Simulation summary

According to HSE06 on r2SCAN geometries, a Ga atom (bonded to 4 O; to 5 O without the defect; 2.16 Å from the defect) at an O vacancy holding two H (charge +2; as one H on metal and a hydroxyl; the missing O was bonded to 1 In and 2 Ga; nearest metals Ga at 1.8 Å, In at 2.1 Å, Ga at 2.2 Å, In at 3.3 Å and Ga at 3.6 Å) in amorphous In-Ga-O with In:Ga = 1:2 (remark: such values missed their lab check; a learned potential made the glass; the structure isn't a minimum in HSE06) has a ⁷¹Ga quadrupolar coupling constant C_Q of -24.3 MHz.
According to rev-vdW-DF2, CuAl(310) (C2/m) (outer planes as cut: Cu/Al/Cu/Al at depths of 0.0/0.2/0.6/0.9 Å, axes: 12.1 × 4.1 × 6.9 Å) (remark: not checked against measurements) has a work function φ of 4.8 eV.
At the r2SCAN level, a Pt-for-Si substitution in TaSi$_{2}$ (tantalum disilicide) (P6$_{2}$22) (remark: not checked against measurements) shows a defect formation energy relative to the lowest-energy Pt site at the Ta-rich limit where a native defect becomes spontaneous of 0.00 eV, a defect formation energy relative to the lowest-energy Pt site at the Si-rich limit where a native defect becomes spontaneous of 2.70 eV and an E$_{f}$ − E$_{f}$,min for Pt sites at mid-range chemical potentials of 0.00 eV.
At the r2SCAN level, the (110) surface of AlAs (F-43m) (18.1 Å slab, relaxed in the 1×1 cell, cut between atomic planes 2.01 Å apart, with Al and As outermost on both sides, for the outermost As atom) shows a z − z$_{bulk}$ (z along the outward surface normal) of 0.21 angstrom, a magnitude of the lateral shift from the unrelaxed bulk position of 0.16 angstrom, a Bader charge of -1.84 e and a minimum As-Al distance of 2.415 angstrom.